Simulation summary

[RhCl(CO)2]2 + HI + H2 thermal ALD of Rh on an Rh(111) substrate, reactants dosed in the order listed, doses: 10 Pa for 2 s then 100 Pa for 10 s then 100 Pa for 10 s, with 5 s purges
functional: a mean-field microkinetic model on optB88-vdW//rev-vdW-DF2 (worse than guessing on published processes)
remark: this model missed its lab check; the model has no sink for the precursor's carbon, so any that stays limits growth; no sign that the precursor is stable
ALD window upper limit (scan range 50–400 °C): 275 °C

Ru growth on Ru(0001) by thermal ALD with (trimethylenemethane)Ru(CO)3, HI and H2 pulsed in that order, doses: 10 Pa for 2 s then 100 Pa for 10 s then 100 Pa for 10 s, with 5 s purges, tmm: trimethylenemethane
functional: a mean-field microkinetic model on r2SCAN+rVV10//rev-vdW-DF2 (worse than guessing on published processes)
remark: this model missed its lab check; the model has no sink for the precursor's carbon, so any that stays limits growth; no sign that the precursor is stable
ALD window upper limit (scan range 50–400 °C): 400 °C

thermal ALD cycle IrF6 / purge / H2 / purge for Ir on Ir(211), doses: 10 Pa for 2 s then 100 Pa for 10 s, with 5 s purges
functional: a mean-field microkinetic model on r2SCAN+rVV10//rev-vdW-DF2 (worse than guessing on published processes)
remark: this model missed its lab check; every site acts as a step edge in the model; the window has gaps; near this end, may be a numerical spike
ALD window upper limit (scan range 50–400 °C): 300 °C